rev-vdW-DF2 run on O_ad on Cp/Ir(111) with a Cp surface density of 1.9 nm⁻², 1.61 nm² cell (remark: the layer has a lower arrangement that the search missed) finished: closest O(ads)–Ir(surf) contact = 2.05 Å